Simulation summary

## zinc-blende ZnSe, gold interstitial
HSE06 results
shortest Au–Se separation, defect charge +1: 2.42 Å

## 2H-molybdenum(IV) selenide [P6₃/mmc, no. 194], gold substituting for molybdenum
HSE06 results
shortest Au–Se separation, defect charge +1: 2.46 Å
off-center displacement of Au (charge state +1): 0.57 Å
shortest Au–Se separation, defect charge 0: 2.46 Å
off-center displacement of Au (charge state 0): 0.60 Å
shortest Au–Se separation, defect charge -1: 2.45 Å
off-center displacement of Au (charge state -1): 0.58 Å